| Compound | Space group | Case | Method | Remark | Result |
|---|---|---|---|---|---|
| yttrium scandium oxide (Y<sub>2</sub>Sc<sub>2</sub>O) | P4/mmm, tetragonal | neutral missing Sc atom (v<sub>Sc</sub>) (12-fold site), 30-atom supercell | r2SCAN+rVV10 | - | density of states N(E) averaged over approximately E<sub>F</sub> ± 0.4 eV 1.081 states/eV per atom |
| TiIr2RhAl4 | R-3m | In substituting for Al (8-fold site), 1 in 16 | r2SCAN+D3(BJ) | not the ground state | density of states N(E) averaged over approximately E<sub>F</sub> ± 0.4 eV 0.428 states/eV per atom; spin polarisation near the Fermi level 56.74 %; net μ<sub>spin</sub> per cell 7.344 μB; maximum atom-resolved spin moment 1.231 μB |
| TaSn<sub>3</sub>S<sub>4</sub>Se<sub>4</sub> | Pm, monoclinic | Cl replacing Se (Cl<sub>Se</sub>) (site 1 of 3), site fraction 1/8 | r2SCAN+D3(BJ) | - | density of states N(E) averaged over approximately E<sub>F</sub> ± 0.4 eV 0.258 states/eV per atom |
| Ni-Cu-Al compound Ni<sub>3</sub>CuAl<sub>2</sub> | P4/mmm, tetragonal | neutral missing Ni atom (v<sub>Ni</sub>) (next to 4 Al, 4 Cu and 6 Ni), 24-atom supercell | DFT (LDA) | doubtful: the average over energy may be far from the value at the Fermi level itself, and can even change the other way | density of states N(E) averaged over approximately E<sub>F</sub> ± 0.4 eV 0.460 states/eV per atom |
| zirconium platinum silicide (ZrPtSi) | P6<sub>3</sub>mc, hexagonal | Cu replacing Pt (Cu<sub>Pt</sub>), site fraction 1/12 | DFT-r2SCAN | - | density of states N(E) averaged over approximately E<sub>F</sub> ± 0.4 eV 0.279 states/eV per atom |
| Au-In-Bi compound Au<sub>3</sub>InBi<sub>2</sub> | C2/m, monoclinic | - | vdW-DF3-opt2 | doubtful | density of states N(E) averaged over approximately E<sub>F</sub> ± 0.4 eV 0.321 states/eV per atom |
| scandium osmium germanide (ScOsGe) | P-62m, hexagonal | Si replacing Ge (Si<sub>Ge</sub>) (next to 6 Os and 3 Sc), site fraction 1/9 | DFT-PBEsol | - | density of states N(E) averaged over approximately E<sub>F</sub> ± 0.4 eV 0.284 states/eV per atom |
| Y3GeTe2 | C2/m | - | DFT (LDA) | - | density of states N(E) averaged over approximately E<sub>F</sub> ± 0.4 eV 0.335 states/eV per atom |
| Ta-Pd-Cu compound TaPdCu<sub>4</sub> | F-43m, cubic | Pt replacing Pd (Pt<sub>Pd</sub>), site fraction 1/4 | r2SCAN+SOC | - | density of states N(E) averaged over approximately E<sub>F</sub> ± 0.4 eV 0.439 states/eV per atom |
| Ti4Rh3 | R-3 | neutral C interstitial, 28-atom cell | DFT-r2SCAN | - | density of states N(E) averaged over approximately E<sub>F</sub> ± 0.4 eV 0.924 states/eV per atom |
| CaAuCuGe2 | I-4m2 | neutral Au vacancy, 25-atom cell | DFT-HSE06 | - | density of states N(E) averaged over approximately E<sub>F</sub> ± 0.4 eV 0.311 states/eV per atom |
| Y-Pt-Pd-In compound YPtPdIn | P-3m1, trigonal | - | AM05 | - | density of states N(E) averaged over approximately E<sub>F</sub> ± 0.4 eV 0.522 states/eV per atom |
| Ga8N3P3Sb2 | Pm | - | DFT-PBEsol | - | density of states N(E) averaged over approximately E<sub>F</sub> ± 0.4 eV 0.087 states/eV per atom |
| hafnium zirconium tin nitride (HfZr<sub>3</sub>Sn<sub>2</sub>N<sub>2</sub>) | P3m1, trigonal | Ti replacing Zr (Ti<sub>Zr</sub>) (site 1 of 3), site fraction 1/12 | HSE12s | doubtful | density of states N(E) averaged over approximately E<sub>F</sub> ± 0.4 eV 0.421 states/eV per atom |
| Pt-Ni-Cu compound Pt<sub>2</sub>NiCu<sub>5</sub> | P-4m2, tetragonal | - | DFT-PBEsol | - | density of states N(E) averaged over approximately E<sub>F</sub> ± 0.4 eV 0.765 states/eV per atom; G<sub>VRH</sub> 71.86 GPa; isotropic Young's modulus in the Voigt–Reuss–Hill (VRH) scheme 193.2 GPa; elastic modulus C<sub>11</sub> 259.7 GPa; elastic modulus C<sub>12</sub> 179.4 GPa; elastic modulus C<sub>13</sub> 180.1 GPa |
| cesium fluoride (CsF<sub>2</sub>) | I4/mmm, tetragonal | K replacing Cs (K<sub>Cs</sub>), doped with 20% potassium | DFT-r2SCAN | - | density of states N(E) averaged over approximately E<sub>F</sub> ± 0.4 eV 0.645 states/eV per atom |
| Ti5Ga2Sn | Fmmm | neutral Ti vacancy (site 1 of 3), 32-atom cell | DFT-PBEsol | - | density of states N(E) averaged over approximately E<sub>F</sub> ± 0.4 eV 1.185 states/eV per atom |
| Ta-Nb compound Ta<sub>2</sub>Nb<sub>5</sub> | C2/m, monoclinic | Sn replacing Nb (Sn<sub>Nb</sub>) (next to 9 Nb and 5 Ta), site fraction 1/20 | DFT-PBEsol | - | density of states N(E) averaged over approximately E<sub>F</sub> ± 0.4 eV 1.185 states/eV per atom |
| niobium nickel silicide (Nb<sub>2</sub>NiSi<sub>2</sub>) | Immm, orthorhombic | vanadium replacing Nb, doped with 7.14% vanadium | DFT-HSE06 | - | density of states N(E) averaged over approximately E<sub>F</sub> ± 0.4 eV 0.239 states/eV per atom |
| Ti<sub>4</sub>GaSiC<sub>2</sub> | P-6m2, hexagonal | - | revTPSS | - | density of states N(E) averaged over approximately E<sub>F</sub> ± 0.4 eV 0.370 states/eV per atom |
| Hf<sub>2</sub>TaS<sub>4</sub>Se<sub>2</sub> | P-3m1, trigonal | Bi replacing S (Bi<sub>S</sub>) (site 2 of 2), site fraction 1/16 | r2SCAN+D3(BJ) | - | density of states N(E) averaged over approximately E<sub>F</sub> ± 0.4 eV 0.292 states/eV per atom |
| Ca-Mg-Y compound CaMg<sub>5</sub>Y<sub>4</sub> | P4/mmm, tetragonal | neutral Y on the Mg site (Y<sub>Mg</sub>) (site 1 of 3), 40-atom supercell | DFT-PBEsol | - | density of states N(E) averaged over approximately E<sub>F</sub> ± 0.4 eV 1.081 states/eV per atom |
| zirconium titanium niobium nitride (Zr<sub>3</sub>Ti<sub>3</sub>NbN<sub>7</sub>) | Cm, monoclinic | O replacing N (O<sub>N</sub>) (site 1 of 7), site fraction 1/21 | DFT-r2SCAN | - | density of states N(E) averaged over approximately E<sub>F</sub> ± 0.4 eV 0.383 states/eV per atom |
| LaB<sub>2</sub>C | R-3m, rhombohedral | - | HISS | - | density of states N(E) averaged over approximately E<sub>F</sub> ± 0.4 eV 0.210 states/eV per atom |